Calculated properties

| compound | space group | system | method | remark | E_form [eV] |
|---|---|---|---|---|---|
| Ga₈P₂As₃Sb₃ | Pm, monoclinic | neutral Ga-on-P antisite defect (site 1 of 2), relative to the pure elements, supercell of 32 atoms | SOGGA11 | doubtful: it includes the strain energy of another functional's geometry | 1.21 |